Computed values

ReEuC4 [Pbam]
functional: PBE+U
ΔEf: 0.54 eV atom⁻¹